{"formula": "rhombohedral Zr₄Ru", "sg": "R-3m, rhombohedral", "case": "on the lattice of Ti4Ru", "xc": "DFT-LDA", "density of electronic states g(E) within roughly 0.2 eV on either side of the Fermi level [states/eV per atom]": 0.685}
{"formula": "Au3Pd", "sg": "I4/mmm", "xc": "DFT (PBEsol)", "density of electronic states g(E) within roughly 0.2 eV on either side of the Fermi level [states/eV per atom]": 0.328, "average Fermi velocity [10⁵ m/s]": 9.175, "Hill-averaged shear modulus G_H [GPa]": 32.03, "VRH Young's modulus [GPa]": 90.78, "single-crystal elastic constant C11 [GPa]": 210.0, "single-crystal elastic constant C12 [GPa]": 155.7}